Computed values

rock salt AlN with In on 25% of the cation sites (stress-free, one quasi-random Al36In12N48 cell) was studied in DFT (PBEsol) (remark: the same calculation in r2SCAN+rVV10 missed its lab check), where its relative energy with respect to the wurtzite phase equals 354.0 meV per formula unit. B3-type ZnO with Be at 41.7% cation-site occupancy (stress-free, one quasi-random Zn28Be20O48 cell) was studied in DFT-LDA (remark: not checked against measurements), where its relative energy with respect to the wurtzite phase equals -13.2 meV per formula unit. Within r2SCAN+rVV10, rs-GaN with 50 cation% Er (stress-free, one quasi-random Ga24Er24N48 cell) (remark: this method missed its lab check) is found to have a relative energy with respect to the wurtzite phase of 229.9 meV per formula unit. Within DFT (PBEsol), germanium-doped, cation-deficient Al0.67Sc0.33N, hexagonal BN-like polymorph with planarity enforced, 18.8% dopant and 6.25% compensating vacancies on cation sites (stress-free, one quasi-random Al20Sc16Ge9N48 cell) (remark: not checked against measurements) is found to have a relative energy with respect to the wurtzite phase of 88.0 meV per formula unit. layered hexagonal (held flat) Al0.67Sc0.33N with B on 4.17% of the cation sites (stress-free, one quasi-random Al30Sc16B2N48 cell) was studied in DFT (PBEsol) (remark: not checked against measurements), where its relative energy with respect to the wurtzite phase equals 80.0 meV per formula unit. B1-phase Zn0.67Mg0.33O with Y occupying 4.17% of the cation sites and 2.08% of the cation sites vacant for charge compensation (stress-free, one quasi-random Zn29Mg16Y2O48 cell) was studied in HSE06 on r2SCAN+rVV10 geometries (remark: the same calculation in r2SCAN+rVV10 missed its lab check), where its relative energy with respect to the wurtzite phase equals 83.6 meV per formula unit. Within r2SCAN meta-GGA, B3 (zinc blende) Al0.67Sc0.33N containing 6.25 at.% substitutional Ca (cation-site basis) and 2.08% compensating V_N (N-site basis) (stress-free, one quasi-random Al29Sc16Ca3N47 cell) (remark: not checked against measurements) is found to have a relative energy with respect to the wurtzite phase of 135.5 meV per formula unit. sphalerite-type GaN with Ca and Hf occupying 16.7% and 16.7% of the cation sublattice, respectively (stress-free, one quasi-random Ga32Ca8Hf8N48 cell) was studied in r2SCAN meta-GGA (remark: not checked against measurements), where its relative energy with respect to the wurtzite phase equals 47.5 meV per formula unit. Within DFT (PBEsol), cadmium-doped ZnO, hexagonal BN-like polymorph with planarity enforced, 41.7% cation-site doping (stress-free, one quasi-random Zn28Cd20O48 cell) (remark: not checked against measurements) is found to have a relative energy with respect to the wurtzite phase of 88.6 meV per formula unit. Within r2SCAN meta-GGA, rock salt Al0.75Sc0.25N with Zr on 6.25% of the cation sites and compensating vacancies on 2.08% of the cation sites (stress-free, one quasi-random Al32Sc12Zr3N48 cell) (remark: the same calculation in r2SCAN+rVV10 missed its lab check) is found to have a relative energy with respect to the wurtzite phase of 163.0 meV per formula unit. rs-AlN with 16.7 cation% Ga (stress-free, one quasi-random Al40Ga8N48 cell) was studied in r2SCAN+rVV10 (remark: this method missed its lab check), where its relative energy with respect to the wurtzite phase equals 426.7 meV per formula unit. Within r2SCAN meta-GGA, sphalerite-type AlN with Mg and Zr occupying 16.7% and 16.7% of the cation sublattice, respectively (stress-free, one quasi-random Al32Mg8Zr8N48 cell) (remark: not checked against measurements) is found to have a relative energy with respect to the wurtzite phase of 62.4 meV per formula unit. Within DFT-LDA, rock salt Al0.67Sc0.33N with P on 8.33% of the anion sites (stress-free, one quasi-random Al32Sc16P4N44 cell) (remark: the same calculation in r2SCAN+rVV10 missed its lab check) is found to have a relative energy with respect to the wurtzite phase of 115.8 meV per formula unit. Within DFT (PBEsol), dysprosium-doped GaN, hexagonal BN-like polymorph with planarity enforced, 8.33% cation-site doping (stress-free, one quasi-random Ga44Dy4N48 cell) (remark: not checked against measurements) is found to have a relative energy with respect to the wurtzite phase of 394.9 meV per formula unit. Within DFT (PBEsol), AlN, layered hexagonal, buckling suppressed by constraint, cation-site dopants Zn (12.5%) and Mo (4.17%) (stress-free, one quasi-random Al40Zn6Mo2N48 cell) (remark: not checked against measurements; a structure has almost no gap, so the k-mesh may be too coarse) is found to have a relative energy with respect to the wurtzite phase of 157.2 meV per formula unit. zinc blende Al0.67Sc0.33N with Si on 18.8% of the cation sites and compensating vacancies on 6.25% of the cation sites (stress-free, one quasi-random Al20Sc16Si9N48 cell) was studied in HSE06 on r2SCAN+rVV10 geometries (remark: not checked against measurements), where its relative energy with respect to the wurtzite phase equals 95.1 meV per formula unit. Al0.67Sc0.33N, layered hexagonal, buckling suppressed by constraint, cation-site dopants Mg (2.08%) and Ti (2.08%) (stress-free, one quasi-random Al30Sc16TiMgN48 cell) was studied in DFT-LDA (remark: not checked against measurements), where its relative energy with respect to the wurtzite phase equals 15.4 meV per formula unit. sphalerite-type ZnO with Na and Ga occupying 25% and 25% of the cation sublattice, respectively (stress-free, one quasi-random Zn24Na12Ga12O48 cell) was studied in r2SCAN meta-GGA (remark: not checked against measurements), where its relative energy with respect to the wurtzite phase equals 31.8 meV per formula unit. Within DFT (PBEsol), layered hexagonal (held flat) AlN with B on 16.7% of the cation sites, with the dopants filling adjacent basal planes in turn (stress-free, Al40B8N48 cell) (remark: not checked against measurements) is found to have a relative energy with respect to the wurtzite phase of 331.6 meV per formula unit. rs-AlN with 16.7 cation% In (stress-free, one quasi-random Al40In8N48 cell) was studied in DFT-LDA (remark: the same calculation in r2SCAN+rVV10 missed its lab check), where its relative energy with respect to the wurtzite phase equals 385.2 meV per formula unit. Within HSE06 on r2SCAN+rVV10 geometries, gadolinium-doped Al0.75Sc0.25N, hexagonal BN-like polymorph with planarity enforced, 2.08% cation-site doping (stress-free, one quasi-random Al35Sc12GdN48 cell) (remark: not checked against measurements) is found to have a relative energy with respect to the wurtzite phase of 121.5 meV per formula unit. Within DFT (PBEsol), nonpolar layered hexagonal AlN in which the layers are held flat, beryllium substitutes for 6.25% of the cations and 2.08% of the nitrogen sites are left empty to compensate (stress-free, one quasi-random Al45Be3N47 cell) (remark: not checked against measurements) is found to have a relative energy with respect to the wurtzite phase of 154.2 meV per formula unit. rs-AlN with 16.7 cation% Sc (stress-free, one quasi-random Al40Sc8N48 cell) was studied in DFT-LDA (remark: the same calculation in r2SCAN+rVV10 missed its lab check), where its relative energy with respect to the wurtzite phase equals 72.8 meV per formula unit. layered hexagonal (held flat) Al0.67Sc0.33N with Ge on 6.25% of the cation sites and compensating vacancies on 2.08% of the cation sites (stress-free, one quasi-random Al28Sc16Ge3N48 cell) was studied in HSE06 on r2SCAN+rVV10 geometries (remark: not checked against measurements), where its relative energy with respect to the wurtzite phase equals 100.2 meV per formula unit.